Calculated properties

When Sr2LiO6I [R-3, #148] is calculated with PBEsol+D3(BJ), the formation energy per atom is -2.1 eV/atom.
When Ga6ZnIn [P4/mmm, #123] is calculated with PET-OMat-S (machine-learned potential), the formation energy per atom is 0.0 eV/atom.
We ran DFT-r2SCAN on Li2KF3 [I4/mmm, #139] and found that its formation energy per atom is -3.1 eV/atom.
When AgLaCdCa [P4mm, #99] is calculated with DFT-r2SCAN, the formation energy per atom is -0.3 eV/atom.